Computed values

Cs2SrZnBi2 [#115] by HSE06 => conduction-band effective mass 0.10 mₑ
pyrargyrite silver thioantimonite by HSE06 => calculated smallest direct gap 2.579 eV
InB$_{3}$P$_{4}$ [R3m, no. 160], at 10 GPa by r²SCAN (remark: without LO-TO splitting) => highest-frequency Γ mode without LO–TO splitting 863 cm^-1
L12 TaRh$_{3}$, +2.4% uniaxial strain along [001] by TM => electronic density of states near the Fermi level (within about 0.2 eV) 0.523 states/eV per atom, average Fermi velocity 5.204 10⁵ m/s, elastic strain energy 8.283 meV per atom, longitudinal stress in uniaxial tension (+) or compression (−) 7.842 GPa
LiMgTeI [P3m1, no. 156] by HSE06 (remark: doubtful: it includes the strain energy of another functional's geometry) => enthalpy of formation -1.16 eV per atom
LuAg$_{2}$GaS$_{4}$ [I$\bar{4}$, no. 82] by MS-B86bl => calculated E$_{g}$ 1.90 eV
zinc silicon arsenide (ZnSiAs$_{2}$) [Pna2$_{1}$, no. 33] by vdW-DF2 => volume per atom 24.2 Å³/atom
ordered Si$_{0.5}$Ge$_{0.125}$Sn$_{0.375}$ [Cm, no. 8] by SevenNet-l3i5 (machine-learned potential) => incompressibility 63 GPa